When NiPt₂Cu₄ in P1 is calculated with DFT (r2SCAN), the magnetization is 0.082 T and the electron spin polarisation at εF is -43 %.
We ran DFT (r2SCAN) on MnFeCo₂ in Imm2 and found that its magnetization is 2.43 T and its electron spin polarisation at εF is -33 %.
When Co₂Fe₃Cr(PO₄)₆ in R3 is calculated with r2SCAN+U, the magnetization is 0.16 T.
We ran r2SCAN+rVV10 on TiV₂Te₆ in C2/m and found that its magnetization is 0.16 T and its electron spin polarisation at εF is 43 %.